Sb solute at the Σ5(310)[001] STGB in fcc Cu, substituting on the most compressed Cu site, one solute atom per 0.81 nm²
functional: r²SCAN
remark: this method missed its lab check
segregation energy from a substitutional site in bulk Cu (negative if bound): -0.51 eV